First-principles data

At the LAK on r2SCAN geometries level, hexagonal ZnO (P63mc) with Hf substituting for 2.78% of the Zn atoms (1.2×10²¹ cm⁻³) (periodic neutral impurities, r2SCAN lattice of the undoped host, spin-orbit coupling neglected) (remark: not checked against measurements) shows a dopant scattering potential for electrons (rms matrix element times cell volume, between states 0.60 Å⁻¹ apart and 1.05 eV from the band edge) of 24 eV Å³.